Simulation summary

Crystal  Symmetry  Theory  Remark  Result
BaNdInO4  P21/c  r²SCAN  -  crystallographic density Dx 6.83 g/cm^3; energy relative to competing phases -11 meV atom⁻¹
rhombohedral lead iridium oxide (Pb6IrO12)  R-3  r2SCAN, for its lowest face  -  surface energy 0.32 J/m^2; WF 4.65 eV
orthorhombic Ni3As2O8  -  r²SCAN  the magnetic order is undecided  magnetization M 0.15 μB per atom
rhombohedral Sc16Ge15NbO56  R-3m  HSE  -  calculated band gap Eg 2.52 eV